Simulation summary

Compound, Symmetry, Case, Functional, Remark, Result
pyrochlore La₂Sn₂O₇, -, -, r2SCAN, -, average linear thermal expansion coefficient at 300 K 7.0 10⁻⁶/K; average linear CTE (300–1000 K) 8.1 10⁻⁶/K; mean linear CTE at 300 K (full QHA) 7.3 10⁻⁶/K; mean Gruneisen coefficient γ(300 K) 1.52; (∂P/∂T)_V at 300 K 3.6 MPa/K; ΔVZP/V_static 0.59 % of volume
La₅Y₃O₁₂, I2₁2₁2₁, at a temperature of 600 K, r2SCAN, -, wavenumber below which modes carry 50% of the heat in a polycrystal with 100 nm grains 53 cm^-1; wavenumber below which modes carry 90% of the heat in a polycrystal with 100 nm grains 121 cm^-1
CrB-type NiB, -, -, r2SCAN, -, Eliashberg coupling constant λ 0.23; Σλ_ν/λ for the three lowest phonon branches (ν = 1–3) 36 %; Tc 0.00 K; anisotropic Tc 0.00 K; γ (with electron-phonon mass enhancement) 1.5 mJ/(K² mol of formula units); N_↑(EF) + N_↓(EF) 0.26 per eV per atom
CaCl₂·6H₂O, P321, -, r2SCAN, signs depend on the cell's orientation, second-order non-linear optical coefficient d11 0.17 pm/V